Compound & System & Theory & Remark & Result \\
\hline
Co on the Si sublattice at the (011) twin in C54 TiSi₂ & areal solute density 3.53 atoms/nm², lattice parameters ordered a < b < c & r2SCAN & - & smallest distance between an cobalt atom and any silicon atom 2.32 Å; smallest distance between an cobalt atom and any titanium atom 2.52 Å; Q_Bader of solute Co -0.46 e; normal expansion relative to the clean grain boundary -0.03 Å \\
Co on the Ni site at the (110) twin boundary in MnP-type NiSi & solute coverage of 1.47 nm⁻² & r2SCAN & the solute's site lies off the boundary plane & smallest distance between an cobalt atom and any silicon atom 2.25 Å; smallest distance between an cobalt atom and any nickel atom 2.62 Å; Q_Bader of solute Co -0.67 e; normal expansion relative to the clean grain boundary -0.02 Å \\